DFT results

Formula  System  Method  Remark  O 1s XPS binding energy shift (initial-state approximation) referenced to the mean of all O sites in the defect-free film [eV]  Initial-state chemical shift of the O 1s XPS binding energy from the same atom's defect-free value [eV]
a-InGaZnO₄  O atom (bonded to 2 In, 1 Ga and 1 Zn; 3.02 Å from the defect) at an O vacancy (charge 0; the missing O was bonded to 1 In, 1 Ga and 1 Zn; nearest metals Zn at 1.6 Å, Ga at 1.9 Å, In at 1.9 Å, Ga at 2.6 Å and Ga at 3.0 Å)  r²SCAN  not checked against measurements; a learned potential made the glass; with the core hole its sign may differ  -0.33  -0.01